At the r²SCAN+rVV10 level, the band of the antisymmetric Ge-H stretch of GeH3 bonded to Si (4 modes per cell) at the reacting site after the step Ge2H6(g) → GeH3* + GeH3* (at the two atoms of one dimer (bare Si and bare Si)) on otherwise H-passivated Si(001)-(2×1) surface (A_cell = 2.4 nm²) (remark: the product may have lower forms) shows an average length of the stretching bonds of 1.530 Å and a Cartesian force constant of the bonded pair projected onto the bond axis of 15.6 eV/Å². At the rev-vdW-DF2 level, the band of the O-H stretch of weakly hydrogen-bonded OH bonded to Hf and Si (one mode per cell) at the reacting site after the step O-HfCl3* + N2H4 → O-HfCl2(NHNH2)* + HCl (earlier: HfCl4 binds at O-H and loses Cl as HCl) on Q³ α-cristobalite SiO2(101) surface (4.9 SiOH nm⁻²) (A_cell = 1.6 nm²) (remark: the product may have lower forms) shows an average length of the stretching bonds of 0.984 Å.